{"compound": "PbLa2S4", "space_group": "P2221", "method": "DFT-r2SCAN", "electronic contribution to the dielectric constant": 8.57}
{"compound": "In3SCl", "space_group": "R3c", "method": "DFT-HSE06", "theoretical bandgap [eV]": 1.16}
{"compound": "CdZr(BO3)2", "space_group": "R-3, rhombohedral", "method": "r2SCAN+rVV10", "mean atomic volume [Å3/atom]": 10.9}
{"compound": "CsIrS2", "space_group": "P-3m1", "method": "DFT-PBE", "formation energy per atom [eV/atom]": -0.62}
{"compound": "KAg", "space_group": "Fm-3m, cubic", "method": "DFT-HSE06", "formation energy per atom [eV/atom]": 0.18}
{"compound": "Ca5Hg3", "space_group": "I4/mcm", "method": "DFT-r2SCAN", "transport spin polarization (negative if minority spins dominate) [%]": 0.0, "lowest plasma frequency ω_p along any direction [eV]": 2.70, "ħω_p (largest principal component) [eV]": 3.09, "resistivity–MFP product [10⁻¹⁶ Ω m²]": 23.6, "best-axis ρλ product [10⁻¹⁶ Ω m²]": 20.6, "resistivity × electron MFP, worst axis [10⁻¹⁶ Ω m²]": 25.5}
{"compound": "PdTeS", "space_group": "Pca21", "system": "temperature: 300", "method": "Boltzmann equation in PET-MAD (on a structure that the potential relaxed and DFT didn't)", "average κ_L at 300 K (MLIP, BTE) [W m-1 K-1]": 6.30, "maximum directional lattice thermal conductivity κ_lat at T = 300 K (BTE with MLIP force constants) [W m-1 K-1]": 10.60, "κ_L along the lowest-κ direction at 300 K (MLIP, BTE) [W m-1 K-1]": 0.90, "lattice thermal conductivity anisotropy ratio κ_max/κ_min at 300 K (BTE, machine-learned potential)": 11.87, "isotropic average of κ_l at 300 K in the absence of isotopic disorder (MLFF-based Boltzmann transport calculation) [W m-1 K-1]": 6.40, "mean ratio of phonon linewidth to phonon frequency at 300 K from the Boltzmann equation with MLIP force constants [%]": 1.0}
{"compound": "RbB2F7", "space_group": "P2/c, monoclinic", "method": "r2SCAN+rVV10", "mean atomic volume [Å3/atom]": 15.1}
{"compound": "Sr7W4O19", "space_group": "C2, monoclinic", "method": "DD-r2SCANH with spin-orbit coupling", "DD-r²SCANH direct–fundamental gap difference E_g,dir − E_g [eV]": 0.00}
{"compound": "La2Cu2Cd", "space_group": "P4/mbm", "method": "DFT-PBEsol", "formation energy per atom [eV/atom]": -0.22}
{"compound": "La6In2C", "space_group": "Fm-3m", "method": "DFT-r2SCAN", "mean atomic volume [Å3/atom]": 30.8}
{"compound": "TaBC2", "space_group": "R-3m, rhombohedral", "method": "DFT-r2SCAN", "magnetic moment [μ_B/atom]": 0.00}
{"compound": "cubic K2SiF6", "method": "r2SCAN+rVV10", "wavenumber of the lowest optical phonon at the Γ point [cm⁻¹]": 85, "frequency of the highest optical mode at the Γ point (LO–TO splitting included) [cm⁻¹]": 810}
{"compound": "Na2SnSb2", "space_group": "I-42d, tetragonal", "method": "G0W0 from r2SCAN (with r2SCAN's spin-orbit coupling added)", "theoretical minimum direct band gap (G0W0+SOC) [eV]": 1.15, "theoretical ΔE_g (direct minus fundamental, SOC-corrected G0W0) [eV]": 0.00}
{"compound": "K2TiS3", "space_group": "C2/c", "method": "DFT-HSE06", "theoretical bandgap [eV]": 2.12}
{"compound": "ZnGa4As4Te", "space_group": "Imm2, orthorhombic", "method": "DFT-HSE06", "theoretical bandgap [eV]": 1.32}
{"compound": "Y2BiI2", "space_group": "P-3m1, trigonal", "method": "r2SCAN+rVV10, from the optical spectrum", "intraband plasma energy ħω_p [eV]": 2.95}
{"compound": "Zn3O2S", "space_group": "Cmc21", "method": "the Wannier-Mott model (on r2SCAN's masses and permittivity)", "exciton radius in the hydrogenic Wannier-Mott model [Å]": 18.1, "Wannier–Mott exciton Rydberg energy Ry* [eV]": 0.081}
{"compound": "Cs2PdH2", "space_group": "I4/mmm, tetragonal", "method": "DFT-PBEsol", "theoretical density [g/cm^3]": 4.88}
{"compound": "TiO(SO4)", "space_group": "Pnma", "method": "DFT-r2SCAN", "formation energy per atom [eV/atom]": -2.21, "lab value": "TiO(SO4) (phase not stated): formation enthalpy -1637 kJ/mol, or -2.4238 eV/atom (298 K)"}
{"compound": "CuScSeS", "space_group": "C2/m, monoclinic", "method": "a calculation of effective masses (r2SCAN on HSE06's structure, without spin-orbit coupling)", "minimum eigenvalue of the hole effective-mass tensor [m_0]": 0.26, "effective hole mass m_h* along the direction of largest mass [m_0]": 1.28, "separation ΔE between the top valence band and the next lower band at the hole band edge [eV]": 0.10, "smallest vertical gap to the next band up among states near the conduction band edge [eV]": 0.19, "minimum energy spacing between the highest and second-highest valence bands near the band edge [eV]": 0.04, "energy of the lowest opposite-spin conduction state above the conduction band minimum [eV]": 0.00}
{"compound": "MgAgZn", "space_group": "Imma, orthorhombic", "method": "DFT-PBEsol", "theoretical bandgap [eV]": 0.00}
{"compound": "Tl3InCl4", "space_group": "Pmmn, orthorhombic", "method": "r2SCAN+rVV10", "lowest optical phonon frequency [cm⁻¹]": 9, "frequency of the highest optical mode at the Γ point (LO–TO splitting included) [cm⁻¹]": 208}
{"compound": "Ca3Al2Ge4O14", "space_group": "P321, trigonal", "method": "r2SCAN, of the electrons alone, at long wavelengths", "index of refraction (n)": 1.795, "birefringence Δn": 0.023}
{"compound": "NaMgP", "space_group": "P4/nmm, tetragonal", "method": "r2SCAN+rVV10", "theoretical bandgap [eV]": 2.30}
{"compound": "SnCl3", "space_group": "P312, trigonal", "method": "DFT-r2SCAN", "theoretical density [g/cm^3]": 2.83, "E_hull (compound itself excluded from the hull) [meV/atom]": 12, "cohesive energy per atom [eV/atom]": 2.91}
{"compound": "elpasolite-type K2LiFeF6", "method": "PBEsol, quasi-harmonic to first order", "α_L (directional mean, 300 K, PBEsol) [ppm/°C]": 38.1, "Grüneisen γ (PBEsol, 300 K)": 1.88, "isochoric thermal pressure coefficient at 300 K calculated with the PBEsol functional [MPa/K]": 5.32}
{"compound": "SnS", "space_group": "Pnma", "method": "DFT-r2SCAN", "electron effective mass m* [m_0]": 0.21, "lab value": "electron mass 0.45 m_e (orthorhombic, density-of-states)"}
{"compound": "Sr2In", "space_group": "I4/mmm, tetragonal", "system": "spin polarization neglected", "method": "DFT-r2SCAN", "mean atomic volume [Å3/atom]": 41.0}
{"compound": "tetradymite (Bi2Te2S)", "method": "DFT-r2SCAN", "formation energy per atom [eV/atom]": -0.33}
{"compound": "GeSbCl", "space_group": "Pnnm, orthorhombic", "method": "r2SCAN+D4", "theoretical density [g/cm^3]": 4.41}
{"compound": "Be4AlAsSe4", "space_group": "I-4", "method": "r2SCAN+rVV10", "theoretical density [g/cm^3]": 4.14, "E_hull (compound itself excluded from the hull) [meV/atom]": 93, "cohesive energy per atom [eV/atom]": 4.10}